DFT results

PBE gives alpha-quartz SiO2 (P3221) (-3% biaxial strain in the (0001) plane) an elastic strain energy of 7.266 meV per atom and a mean in-plane stress σ_∥ (positive = tensile) of -2.654 GPa.

Stillinger-Weber (force field) predicts that a 2D sheet of W3MoS8 (-1% uniaxial strain in its plane, at right angles to a shortest lattice vector) has an elastic strain energy of 1.037 meV per atom and an in-plane uniaxial stress (+ tensile, − compressive) of -1.177 N/m.

rigid-ion Morse (force field) predicts that tetragonal barium titanate (P4mm, tetragonal) (+2% uniaxial strain along [100], other dimensions held) (remark: doubtful) has an elastic strain energy of 3.410 meV per atom and a uniaxial normal stress (compression negative) of 4.124 GPa.

SevenNet-0 (machine-learned potential) predicts that YAgOTe (R3m) has an elastic stiffness constant C44 of 18.46 GPa, a ν_H of 0.422, a polycrystalline P-wave velocity of 2.793 km s⁻¹, a S-wave velocity of the polycrystalline material of 1.024 km s⁻¹ and a Debye temperature from elastic constants of 126.0 K.

PBE+D3(BJ) predicts that trigonal W2Se3Te (P3m1, trigonal) (P3m1 order with 20% unlike pairs) has a calculated bandgap energy of 0.7 eV.

rev-vdW-DF2 gives 2H-tungsten ditelluride a mean NN distance of 2.743 Å, a lattice constant a of 3.550 Å, a c-axis lattice parameter of 14.12 Å and an average Te-site bond length (3 nearest neighbors) of 2.743 Å.

PBEsol gives Ru2CoNiAl4 (R-3m) a lattice constant a of 4.126 Å, a c-axis lattice parameter of 20.19 Å, a D_calc of 7.158 g/cm3 and a mean NN distance of 2.509 Å.

LDA predicts that rhombohedral Ti2Si4C5 (R-3m, rhombohedral) (remark: doubtful: it includes the strain energy of another functional's geometry) has a ΔH_f of -0.3 eV per atom.